DFT results

Ti6BP2 (space group P-62m) / r2SCAN meta-GGA / unscreened Drude ħω_p 2.29 eV / minimum unscreened plasma energy over polarizations 1.41 eV / lowest plasmon excitation energy 19.82 eV / Q_LSP (−ε′/ε″) at 633 nm 0.14 / absorptance averaged over the solar spectrum in the opaque limit 44 % / visible light transmission (VLT) through a 10 nm film 26 %
Y2PdAgGa4 (space group Amm2) / r2SCAN meta-GGA / unscreened Drude ħω_p 3.48 eV / minimum unscreened plasma energy over polarizations 2.98 eV / lowest plasmon excitation energy 13.68 eV / Q_LSP (−ε′/ε″) at 633 nm 0.02 / absorptance averaged over the solar spectrum in the opaque limit 43 % / visible light transmission (VLT) through a 10 nm film 24 %